Calculated properties

When NiIrZrSi₂ in I4̄m2, No. 119 is calculated with HSE, the compression modulus is 211 GPa.

We ran GGA-PBEsol on SnOsNbLi in F4̄3m, No. 216 and found that its G_Hill is 80.76 GPa, its Hill-averaged Young's modulus is 211.0 GPa, its second-order elastic constant C11 is 253.6 GPa, its second-order elastic constant C12 is 145.1 GPa and its second-order elastic constant C44 is 105.5 GPa.

When Ge₃Pb₅ in P4̄3m, No. 215 is calculated with PET-OMAD-S (machine-learned potential), the cell volume per atom is 34.1 Å^3/atom.

We ran SevenNet-0 (machine-learned potential) on Mo₂V₃ in R3̄m, No. 166 and found that its minimum optical phonon frequency ω_min at the Γ point (imaginary modes negative) is 126.5 cm-1.

We ran r²SCAN+D3(BJ) on Al₂SeS in P3m1, No. 156 (using the Ga₂SeS cell parameters) (remark: without LO-TO splitting) and found that its ω_max(Γ) is 482 cm-1.

We ran BLYP+SOC on FeCo3Pt2 in P2/m and found that its N(E) within ~0.2 eV of EF is 1.110 states/eV per atom, its largest on-site spin moment is 2.686 Bohr magnetons and its maximum absolute m_orb over all atomic sites is 0.073 Bohr magnetons.

When ZnNbSc₂ in P4/mmm, No. 123 (under biaxial strain of -1.2% in the (100) plane) is calculated with HSE, the cell volume per atom is 19.5 Å^3/atom.

We ran GGA-PBEsol on Mg₂CaPAs in P3m1, No. 156 and found that its cell volume per atom is 22.0 Å^3/atom.

We ran rSCAN on Al₃Cd₃Sb₂AsSe₃ in Cm, No. 8 and found that its hole effective mass (harmonic mean over directions) is 0.223 mₑ.

When GaNiFeMn in F4̄3m, No. 216 (pressure: 5 GPa) is calculated with SCAN, the N(E) within ~0.2 eV of EF is 0.516 states/eV per atom, the average vF is 2.258 10⁵ m/s, the spin polarisation of the electronic states near the Fermi level is 73.15 % and the largest on-site spin moment is 3.095 Bohr magnetons.

When WTaAs₂ in Imm2, No. 44 is calculated with GGA-PBEsol, the N(E) within ~0.2 eV of EF is 0.364 states/eV per atom, the average vF is 4.971 10⁵ m/s, the G_Hill is 105.3 GPa, the Hill-averaged Young's modulus is 270.1 GPa, the Poisson's ratio νH in the Hill approximation is 0.282 and the longitudinal wave speed cL in a polycrystal is 5.178 km/s.

When KIO₃ in Pmn2₁, No. 31 is calculated with MACE-MPA-0 (machine-learned potential), the ΔEf is -1.16 eV per atom. In the lab, KIO3 (P1) shows a formation enthalpy of -508 kJ/mol, or -1.05 eV/atom (298 K).

We ran HSE on Hf2TaNbGe2 in Immm and found that its cell volume per atom is 18.2 Å^3/atom.

When RuWV₄ in Cmmm, No. 65 (under biaxial strain of -2% in the (001) plane) is calculated with r²SCAN+D3(BJ), the cell volume per atom is 13.1 Å^3/atom.

When stannite InZn₂CuS₄ in I4̄2m, No. 121 is calculated with MN15, the calculated smallest valence-to-conduction band gap at the same k-point is 3.610 eV.

We ran MACE-MPA-0 (machine-learned potential) on Sn₂CdZnP₃As in P1, No. 1 (under biaxial strain of +2% in the (001) plane) and found that its energy relative to the unstrained structure is 4.227 meV/atom and its average in-plane normal stress (+ tensile, − compressive) is 1.336 GPa.

When Tl2LiYI6 in Fm-3m is calculated with r²SCAN (remark: doubtful), the me* is 0.43 mₑ.

We ran GGA-PBEsol on NbTaLu₄K₂O₁₂ in Cm, No. 8 and found that its G_Hill is 41.29 GPa, its Hill-averaged Young's modulus is 111.0 GPa, its frequency of the highest optical mode at Γ in the computed cell is 802.1 cm-1, its ΔE_mix vs. C2/m KLu₂NbO₆ and C2/m KLu₂TaO₆ is 0.011 meV/atom, its Poisson's ratio νH in the Hill approximation is 0.344 and its longitudinal wave speed cL in a polycrystal is 4.726 km/s.

When ZrTl₂Cl₄I₂ in C2/m, No. 12 is calculated with SOGGA (remark: doubtful: it includes the strain energy of another functional's geometry), the ΔEf is -1.31 eV per atom.

When Sn₂TlKBr₆ in R3, No. 146 is calculated with r²SCAN, the cell volume per atom is 38.5 Å^3/atom.

We ran r²SCAN on InBSb₂ in P4̄m2, No. 115 and found that its lattice parameter a is 4.104 angstrom, its c is 12.26 angstrom, its calculated density is 5.934 g/cm³, its mean nearest-neighbour distance is 2.523 angstrom, its min. B–1NN distance is 2.386 angstrom and its longest B bond length in the first coordination shell is 2.392 angstrom.

When TiZrHfTe₅S in P1, No. 1 is calculated with r²SCAN+D3(BJ), the cell volume per atom is 28.7 Å^3/atom.

When AlGaHgSc in Pmmm, No. 47 is calculated with HSE, the N(E) within ~0.2 eV of EF is 0.264 states/eV per atom, the average vF is 9.526 10⁵ m/s, the G_Hill is 50.37 GPa, the Hill-averaged Young's modulus is 125.9 GPa, the Poisson's ratio νH in the Hill approximation is 0.250 and the longitudinal wave speed cL in a polycrystal is 4.437 km/s.

When SnTi₃O₈ in C222, No. 21 is calculated with evGW0@PBEsol, the calculated bandgap is 4.71 eV.